Formula	Symmetry	Case	Method	Remark	Result
Ga4AuAgPt2	Pm	(010) biaxial strain, ε = -1%	HISS+SOC	-	average DOS within approximately ±0.2 eV of the Fermi level 0.209 states/eV per atom
YCa3NP2	Immm	ε_[001] = -1.5%, uniaxial	GW (G0W0@HSE06)	-	theoretical lowest direct band-gap energy E_dir 2.007 eV
ordered Cs0.75Rb0.25Br	Im-3m	-	SCAN	-	formation enthalpy -2.09 eV per atom
fergusonite NbLuO4	-	(001) biaxial strain, ε = +3%	HSE06	-	theoretical lowest direct band-gap energy E_dir 5.510 eV; median photon energy hν for optical transitions 9.962 eV
PdPtFe3Mn3	P4mm	lattice fixed to that of Mn3Fe3PtNi	PBEsol+DMFT	-	largest local d moment surviving at long times in the paramagnet 3.603 μ_B; largest instantaneous d-shell magnetic moment 3.752 μ_B
CoFeNi2	I-4m2	-	PBEsol	-	magnetization M 1.35 μ_B/atom
rock-salt HgSe	Fm-3m	at 3 GPa	HSE12s	-	average DOS within approximately ±0.2 eV of the Fermi level 0.373 states/eV per atom; average band velocity magnitude at EF 6.803 10⁵ m/s
C2N2O6S2	C2/c	-	LDA	doubtful	hole effective mass (harmonic mean over directions) 6.062 m₀